Calculated properties

| crystal | case | theory | remark | result |
|---|---|---|---|---|
| amorphous mixed oxide of indium, gallium and zinc in the atomic proportions 1:4:1 | Ga atom (bonded to 4 O; 3.03 Å from the defect) at an O vacancy holding two H (charge 0; as two H on metals; the missing O was bonded to 3 Ga; nearest metals Ga at 2.1 Å, Ga at 2.3 Å, Ga at 2.9 Å, Zn at 3.0 Å and Ga at 3.2 Å) | HSE06 on r2SCAN geometries | such values missed their lab check; a learned potential made the glass; includes a lasting rearrangement of the glass | ⁷¹Ga C_Q -18.4 MHz |
| amorphous Ga-Zn oxide (Ga:Zn = 5:1) | Ga atom (bonded to 4 O; 2.50 Å from the defect) at an O vacancy holding two H (charge 0; as two H on metals; the missing O was bonded to 3 Ga; nearest metals Ga at 1.7 Å, Ga at 1.9 Å, Ga at 2.0 Å, Ga at 3.2 Å and Zn at 3.2 Å) | LAK on r2SCAN geometries | such values missed their lab check; a learned potential made the glass; includes a lasting rearrangement of the glass | ⁷¹Ga C_Q 16.5 MHz |
| amorphous Ga2O3 | Ga atom (bonded to 4 O; 3.09 Å from the defect) at interstitial H (charge +1; as a hydroxyl; nearest metals Ga at 2.5 Å, Ga at 2.5 Å, Ga at 2.6 Å, Ga at 2.8 Å and Ga at 2.8 Å) | HSE06 on r2SCAN geometries | such values missed their lab check; a learned potential made the glass | ⁷¹Ga C_Q 6.7 MHz |
| amorphous gallium-zinc oxide (1:1 Ga:Zn) | Ga atom (bonded to 3 O and 2 H; to 4 O without the defect; 1.70 Å from the defect) at an O vacancy holding two H (charge 0; as two H on metals; the missing O was bonded to 2 Ga and 1 Zn; nearest metals Ga at 1.7 Å, Ga at 2.0 Å, Zn at 2.4 Å, Zn at 3.0 Å and Zn at 3.3 Å) | LAK on r2SCAN geometries | such values missed their lab check; a learned potential made the glass | ⁷¹Ga C_Q 15.0 MHz |
| amorphous indium-gallium oxide (1:5 In:Ga) | Ga atom (bonded to 4 O at 1.82 to 1.90 Å), defect-free quenched configuration #3 | DFT (r2SCAN) | such values missed their lab check; a learned potential made the glass | ⁷¹Ga C_Q 10.8 MHz; quadrupolar asymmetry parameter η$_{Q}$ 0.87 |